DFT results

When a Si atom (in a molecule with no bond to the surface; bonded to 2 H and 2 N) of intact adsorbed SiH2(NEt2)2 on amorphous SiO2 with 4.1 Si-CH3 per nm² (coverage 0.69 per nm²) is calculated with HSE06 ΔSCF on r2SCAN+rVV10 geometries (remark: not checked against measurements; one small patch, and a learned potential made the glass), the core-level Si 2p3/2 binding-energy shift (relative to Si bonded to 2 H and 2 N in gaseous SiH2(NEt2)2) is -0.77 eV.